DFT results

Li₂SiO₃ in C222₁, neutral Si vacancy, Si-rich | DFT (PBEsol) | defect formation energy: 11.7 eV
ordered Rb₀.₂₅K₀.₇₅S in C2, H interstitial defect | the study of a defect (r2SCAN+rVV10, against HSE06's band edges) | defect's formation energy in mid-gap, under the growth that favours it: 1.03 eV